Calculated properties

CuFe2InSe4 (I-42m), neutral In self-interstitial (In_{i}), calculated in a cell of 32 atoms
functional: DFT (r2SCAN)
remark: doubtful: the moment doesn't fit the electron count, so bands are partly filled on this k-mesh
net spin magnetization integrated over the cell: 0.580 Bohr magnetons
largest atomic spin magnetic moment: 3.325 Bohr magnetons

TiSi3C4 (Cm), (010) surface, 4.7 Å film
functional: r2SCAN+D3(BJ)-ATM
γ_surf: 2.6 J/m2

BaO4Te (P2_1/c), H dopant on an O site (H_{O}) (site 3 of 4), 1-in-32 replacement
functional: MACE-MPA-0 (machine-learned potential)
remark: doubtful
ΔE_sub: 3.4 eV

Zr3TaWC5 (R3m), V substituting for Zr (site 3 of 3), 1 in 12
functional: DFT (PBEsol)
remark: doubtful: the result may have an error that comes from the set-up or the analysis
ΔE_sub: 1.3 eV

BaO6Ru2 (Pbam)
functional: SevenNet-l3i5 (machine-learned potential)
lowest optical-branch frequency at the BZ center (negative for an imaginary mode): 55.18 1/cm

Pb2SSe (Cmmm)
functional: TM
remark: doubtful: it includes the strain energy of another functional's geometry
formation energy: -0.6 eV atom⁻¹

CoCuNiSi (F-43m), Au dopant on a Co site (Au_{Co}), 1-in-8 replacement
functional: HISS
density of electronic states g(E) within roughly 0.4 eV on either side of the Fermi level: 0.264 states/eV per atom
spin polarization around the Fermi energy: -12.48 %
largest atomic spin magnetic moment: 1.836 Bohr magnetons

ordered Ga0.25Al0.75BN2 (Cm), C dopant on a N site (C_{N}) (site 3 of 8), 1-in-16 replacement
functional: DFT (r2SCAN)
ΔE_sub: 4.6 eV

AuLiP2 (C2/m), Sb dopant on a P site (Sb_{P}), Sb doping level: 5%
functional: PBE0+SOC
calculated largest E_g near the Fermi energy: 1.406 eV
calculated E_LUMO − E_HOMO: 1.406 eV

ordered Al0.75Ga0.25P0.25As0.5Sb0.25 (P1)
functional: DFT (PBEsol)
volume: 24 Å³/atom

Al2Ga5P7 (R3m), neutral P vacancy (V_{P}) (site 3 of 7), calculated in a cell of 42 atoms
functional: hybrid DFT (HSE06)
calculated E_LUMO − E_HOMO: 0.000 eV

Co2PtNi4 (Imm2), (100) surface, 6.3 Å film
functional: DFT (r2SCAN)
work function φ: 4.4 eV

AuCoO2 (P6_3/mmc), neutral Co-on-Au antisite defect (Co_{Au}), calculated in a cell of 32 atoms
functional: DFT (r2SCAN)
remark: doubtful: the run may have ended in a false, metastable or unconverged electronic or spin state
average displacement of first-nearest-neighbor atoms away from the defect site: -0.121 Å
maximum change in position of a host atom: 0.121 Å

O2V (110) surface (Cmcm), 9.3 Å thick film
functional: WC
calculated band gap E_g: 0.0 eV
measured: bulk O2V (monoclinic): band gap = 0.7 eV (semiconducting phase below 67 C)

AgHg2BSe4 (I-4), (100) surface, 8.6 Å film
functional: PET-OMat-S+D3(BJ) (machine-learned potential)
γ_surf: 0.5 J/m2

LuMn6Sn6 (P6/mmm), Sb dopant on a Sn site (Sb_{Sn}) (site 2 of 3), 1-in-18 replacement
functional: DFT (PBEsol)
ΔE_sub: 0.1 eV